First-principles data

When In on Si's site next to interstitial O in diamond cubic Si [Fd-3m] (charge 0, Cs symmetry) is calculated with HSE06 at r2SCAN's lattice, the mean bond length d_O–Si from the defect O to its 2 nearest Si atoms (64-atom host supercell, 1×1×1 k-mesh) is 1.627 Å.